First-principles data

Within r2SCAN, the (100) face of Sr2Pd (I4/mcm) (thickness t = 7.4 Å) is found to have a calculated energy band gap of 0.00 eV.
Y3TiO6 (R3) was studied in HSE06 (remark: doubtful), where its calculated energy band gap equals 2.51 eV.
Within HSE12s, TlSbF6 (C2/m) is found to have a calculated lowest direct band-gap energy E_dir of 5.650 eV.
Within mBEEF, Ti3RhCo8 (P2/m) (remark: doubtful: it includes the strain energy of another functional's geometry) is found to have an E_form of -0.34 eV/atom.
A (010) slab of Sc2PtPdGa4 (≈8-Å-thick layer with the outermost Ga substituted by Sn, indices in the ordered crystal's lattice basis) was studied in r2SCAN, where its WF equals 4.09 eV.
A neutral Te vacancy (site 1 of 3) in TaW3Se5Te3 (P3m1) (48-atom cell, from the pure elements) was studied in r2SCAN+rVV10, where its E_f equals 2.61 eV.
Within WC, Co3Ru3Ge2Si (P-62m) is found to have a calculated energy band gap of 0.00 eV.
A (100) slab of YNi2Zn4 (≈10-Å-thick layer with the outermost Zn substituted by Ag, indices in the ordered crystal's lattice basis) was studied in mBEEF, where its density of states within about 0.2 eV of the Fermi energy equals 0.703 states/eV per atom.
Within PBEsol, W2Ru2Cu3Ni (Fmmm) is found to have a V/N of 12.8 Å³/atom.
Within PBEsol, a neutral H interstitial in Y4N2STe2 (C2/m) (27-atom cell, from the pure elements) is found to have an E_f of 0.04 eV.
TiRuP (P-62m) was studied in r2SCAN+SOC (remark: doubtful: it includes the strain energy of another functional's geometry), where its E_form equals -1.11 eV/atom.
The (010) face of HfZr2N (Immm) (thickness t = 10.9 Å) was studied in r2SCAN, where its specific surface energy equals 1.81 J m-2.
In substituting for Ge (6-fold site) in Ta10Ge7 (P-31m) (1 in 14) was studied in r2SCAN, where its density of states within about 0.4 eV of the Fermi energy equals 0.457 states/eV per atom.
The (010) face of MoPt2Ge3 (Pmc21) (thickness t = 9.3 Å) was studied in HSE06, where its WF equals 4.22 eV.
Within r2SCAN+rVV10, V substituting for Pt (site 2 of 2) in Hf2Pt2Se3Te5 (P1) (1 in 4) (remark: doubtful: two programs disagree under rVV10) is found to have a density of states within about 0.4 eV of the Fermi energy of 0.259 states/eV per atom, a total spin moment per cell of 1.272 μ_B and a highest spin moment of any atom of 1.670 μ_B.
Within r2SCAN, Sc2Pb3Ge (Pm) is found to have a transverse wave speed cT in a polycrystalline solid of 1.737 km s⁻¹ and a Debye temperature derived from elastic moduli of 200.1 K.